First-principles data

Sn–O bond cleavage in Sn(OH)3-OSn(OH)3 (a cluster model of SnO2) by H3PO4 in aqueous solution, with 3 extra explicit water molecules and 1 M etchant, route where the new group first attaches to the metal by PBE0-D3(BJ)/SMD//B3LYP-D4 (remark: this method missed its lab check; the change with temperature is unreliable; the metal has fewer neighbors than in many solids, so may react far more easily than its film; the metal may hold too few waters; ωB97M-V's barriers on metals are below measured ones; forms with a further bridge, which can be much lower, were left out) -> per-bond log10 TST rate (rate in s⁻¹) for 1 M etchant at T = 80 °C 6.8